TiNbSi4 (C2/m, #12), (001) surface plane, t_film = 7.2 Å; LDA; density of states within about 0.2 eV of the Fermi level: 0.490 states/eV per atom
MnAu5Zn2 (Pbam, #55), neutral Mn_Zn defect, 32-atom supercell, referenced to the pure elements; HSE06 (remark: doubtful: it includes the strain energy of another functional's geometry); formation energy: -0.3 eV
Ti2CrIr (Fm-3m, #225), (110) surface plane, t_film = 8.6 Å; mBEEF; work function: 4.6 eV
wurtz-stannite AgCd2GaS4, Ti_Ga defect, 1/4 substitution; HSE06; substitution energy: -1.2 eV
HfZr3SeTe7 (Pm, #6), S_Te defect (site 5 of 7), 1/14 substitution; r2SCAN+D3(BJ); density of states within about 0.4 eV of the Fermi level: 0.196 states/eV per atom
SnGe14C (P3m1), neutral Ge vacancy (site 13 of 14), 48-atom cell, from the pure elements; r²SCAN; formation energy: 1.3 eV
PtAgBi2 (P-3m1, #164), Si_Bi defect, 1/18 substitution; PBEsol; density of states within about 0.4 eV of the Fermi level: 0.373 states/eV per atom
AsSeCl (P21/m, #11); GW (G0W0@PBEsol); calculated band gap: 1.5 eV
Pt5Ge (C2/m, #12), (110) surface plane, t_film = 13.4 Å; r²SCAN; work function: 5.4 eV
Mg3Sn5O8 (Pm, #6), neutral V_Sn defect (site 5 of 5), 32-atom supercell, referenced to the pure elements; r²SCAN (remark: doubtful: it includes the strain energy of another functional's geometry); formation energy: 1.7 eV
SrIn5 (F-43m, #216), neutral In_i defect, 24 atoms/cell; LDA; density of states within about 0.4 eV of the Fermi level: 0.484 states/eV per atom
Ge2Si (P2/m, #10), (100) surface plane, H-terminated 10.3 Å slab; HSE06; electron affinity: 3.1 eV
Mn3Ga2Al (Cmmm, #65); HSE06; density of states within about 0.4 eV of the Fermi level: 0.373 states/eV per atom; spin polarisation near the Fermi level: -39.07 %; largest spin moment on one atom: 3.752 μB
SrSiV2O8 (P-3, #147); r²SCAN (remark: doubtful); electron effective mass: 3.71 m_e
PtS (platinous sulfide) (P42/mmc, #131), Mo_Pt defect, 25% Mo substitution; r²SCAN (remark: doubtful: the cells may differ in a second way, such as a distortion that only some of them made, so their differences needn't come from the stated change); mean distance from the doped site to its 4 nearest neighbours: 2.381 Å; change in volume per atom: -0.316 %
Mo2BC (molybdenum boron carbide) (Cmcm, #63), (100) surface plane, t_film = 7.7 Å; r2SCAN+SOC (remark: doubtful: it includes the strain energy of another functional's geometry); surface energy: 3.2 J/m2